| Compound | Space group | System | Method | Remark | Result |
|---|---|---|---|---|---|
| Al dangling bond (backed by three N) near the interface of Si3N4 on the polar faces of Al0.25Ga0.75N | - | in Al0.25Ga0.75N, 0.7 Å from the metal-polar Al0.25Ga0.75N(0001)/Si3N4 interface (no. 1) | DFT-HSE06 | one site in one model; this method failed its lab check on Si and SiC | vertical level above valence band of Al0.25Ga0.75N (charge 0 to +1) 2.04 eV; relaxation energy after the vertical transition (charge 0 to +1) 1.16 eV; mass-weighted displacement ΔQ between the charge states (+1/0) 3.2 amu^½ Å |
| am-Ga2O3 | - | Ga atom (neighbours O at 1.85, 1.87 and 1.91 Å; nearest metal Ga at 2.93 Å; 1.68 Å from the defect) with the most spin in its sphere at an O vacancy (charge +1; the missing O was bonded to 3 Ga; nearest metals Ga at 1.7 Å, Ga at 2.1 Å, Ga at 2.4 Å, Ga at 2.6 Å and Ga at 3.3 Å) | HSE06 on r²SCAN geometries | not checked against measurements; a learned potential made the glass; this method's Ga and In couplings were 30 to 70% too small in two measured radicals; the isotropic part lacks core polarization; this form is never the stable one in HSE06 | isotropic ⁶⁹Ga hyperfine coupling 2944 MHz; principal ⁶⁹Ga hyperfine value (smallest in size) 2861 MHz; principal ⁶⁹Ga hyperfine value (middle in size) 2865 MHz; principal ⁶⁹Ga hyperfine value (largest in size) 3107 MHz |
| H3O⁺-assisted cleavage of the Si–O bond by HF in water for the Si(OH)3-OSi(OH)F2 cluster model of SiO2 | - | extra explicit H2O: 3, etchant: 1 mol/L, preassociated, mechanism: associative | LC-ωPBE-D3(BJ)/SMD//B3LYP-D4 | this method missed its lab check | Gibbs energy of the reactant complex relative to the separated reactants (25 °C) 26.2 kJ/mol; Gibbs energy of the first transition state relative to the separated reactants (Si-F forms and 2 H transfers, 25 °C) 62.3 kJ/mol; Gibbs energy of the first intermediate relative to the separated reactants (adduct, 25 °C) 16.8 kJ/mol; Gibbs energy of the second intermediate relative to the separated reactants (adduct, 25 °C) 29.7 kJ/mol; Gibbs energy of the third transition state relative to the separated reactants (Si-O breaks and H transfer, 25 °C) 40.1 kJ/mol; Gibbs energy of the product complex relative to the separated reactants (25 °C) 11.6 kJ/mol |
| structurally amorphous Ir65P35 | - | static configuration from a melt quench | LDA + Kubo-Greenwood on PBEsol geometries | the same calculation in r2SCAN missed its lab check on glasses; a learned potential made the glass | residual resistivity 190 μΩ cm |
| monoclinic HfO2 | P21/c | Ta atom occupying a Hf lattice site, ground-state structure at each charge state q | DFT-r2SCAN | the supercell may bias an open shell's anisotropy; not checked against measurements | lowest principal value of the elastic dipole (positive if it expands the crystal) (charge -1, Fermi level at the valence band top) -1.7 eV; middle principal value of the elastic dipole (positive if it expands the crystal) (charge -1, Fermi level at the valence band top) -0.6 eV; highest principal value of the elastic dipole (positive if it expands the crystal) (charge -1, Fermi level at the valence band top) 6.0 eV |
| gas-phase reaction GeMe3(CH2tBu) → GeMe3 + CH2tBu | - | - | r²SCAN-D4//PBE0-D3(BJ) | - | bond dissociation enthalpy at 298 K 293.5 kJ/mol |
| cubic BAs | - | N atom occupying an As lattice site, charge state -1, 1 unpaired electron, off-center N, free-carrier scattering neglected, defect concentration 1×10²⁰ cm⁻³ | PBEsol (partly with r²SCAN force constants) + T-matrix and Boltzmann transport | the same calculation in r2SCAN missed its lab check on dopants that give free carriers; leaves out scattering by the defect's spin or reorientation; from a small supercell, whose images affect the defect strongly | lattice thermal conductivity at 300 K (with only the defect's mass change) 225 W/(m K); lattice thermal conductivity at 300 K (with only the defect's force-constant change) 140 W/(m K) |
| diamond-cubic Ge | Fd-3m | interstitial Zn, neutral, 1e20 defects/cm³ | PBEsol (partly with r²SCAN force constants) + T-matrix and Boltzmann transport | the same calculation in r2SCAN missed its lab check; from a small supercell, whose images affect the defect strongly; the host's gap nearly or wholly closes in this functional; sensitive to a small gap between the defect's levels | mean phonon-defect scattering rate from the force-constant change alone (0.5 THz) 0.054 ns⁻¹; mean phonon-defect scattering rate from the force-constant change alone (1 THz) 0.92 ns⁻¹; mean phonon-defect scattering rate from the force-constant change alone (1.5 THz) 24 ns⁻¹; mean phonon-defect scattering rate from the force-constant change alone (2 THz) 42 ns⁻¹; mean phonon-defect scattering rate from the force-constant change alone (3 THz) 35 ns⁻¹; mean phonon-defect scattering rate from the force-constant change alone (4 THz) 51 ns⁻¹ |
| o-Ni4B3 | - | - | RPBE//rev-vdW-DF2 | not checked against measurements | harmonic free energy of formation at 200 °C -0.285 eV/atom; harmonic free energy of formation at 300 °C -0.288 eV/atom; harmonic free energy of formation at 400 °C -0.290 eV/atom |
| rhombohedral ZnInGaO4 | R3m | ordered arrangement assumed, O-site local environment: 1 × Ga, 3 × Zn | DFT-r2SCAN | - | distance from O to Ga (the nearest Ga) 1.97 Å; stretching force constant between O and Ga (the nearest Ga) 5.3 eV/Å²; distance from O to Zn (the 3 nearest Zn) 2.00 Å; stretching force constant between O and Zn (the 3 nearest Zn) 4.9 eV/Å² |
| gaseous SiMeF | - | name: fluoro(methyl)silicon | ωB97M-V//ωB97X-D3(BJ) | - | Si 3p share of the orbital emptied by vertical ionization 36 %; Si 3s share of the orbital emptied by vertical ionization 28 %; C 2p share of the orbital emptied by vertical ionization 18 %; F 2p share of the orbital emptied by vertical ionization 7 %; share of the orbital emptied by vertical ionization that lies outside the free atoms' occupied shells 4 %; root-mean-square radius of the orbital emptied by vertical ionization 1.7 Å |
| TiSi(210) surface reaction TiBr4* → TiBr3* + Br* (Si-terminated slab, cell edges b < c < a) | - | - | optB88-vdW//rev-vdW-DF2 | the same calculation in rev-vdW-DF2 missed its lab check | activation barrier from the adsorbed reactant 0.08 eV; energy of the transition state relative to the gas-phase reactant -2.41 eV |
| bare AlN(10-10) surface | - | N atom (bonded to H and 2 C, and to Al of the surface; donating an H bond to N) of intact adsorbed HNMe2, at a coverage of 1.08/nm² | PBEsol ΔSCF on r²SCAN+rVV10 geometries | its lab check passed, but had no case like this | core-level N 1s binding energy (from the vacuum level of the adsorbate-free surface, calibrated to one measured line) 405.36 eV; core-level N 1s binding-energy shift (relative to the substrate's own line) 4.00 eV |
| on-surface decomposition Co(CH3NC(CH3)NCH2)* → Co* + CH3NC(CH3)NCH2* over Co/Si-terminated CoSi(100) | - | - | rev-vdW-DF2 | - | Co-N distance in the transition state (breaking bond) 2.08 Å; magnitude of the transition state's imaginary frequency (rigid slab) 52 cm-1; net Bader charge on the adsorbate in the transition state -1.02 e; zero-point correction to the forward barrier -0.02 eV |
| T-phase (P4mm) PbZr0.5Ti0.5O3 (001) layer between two grounded Cu (001) contacts | - | 17 cation planes thick, ending in (Zr,Ti)O2, ordered alloy, fcc Cu strained to fit the film, abrupt single-domain model | PBEsol on r²SCAN+rVV10 geometries | the same calculation in r2SCAN+rVV10 missed its lab check; a band edge may be pinned at the Fermi level; includes any change in the interface's bonding | change in the electron barrier on polarization switching (pointing away from the electrode minus toward it) 1.02 eV |
| aqueous [Co(HPO4)(H2O)5]⁺ | - | octahedral, singlet, ligand bound by 1 phosphoryl O, protonated at phosphoryl O; ligand, in any protonation state: phosphate | ωB97M-V/SMD//B3LYP-D4 with no outer waters | - | HOMO energy -10.212 eV; LUMO energy (may be a diffuse state) -0.863 eV; continuum solvation energy -499.6 kJ/mol; dipole moment (about the center of mass) 21.80 D |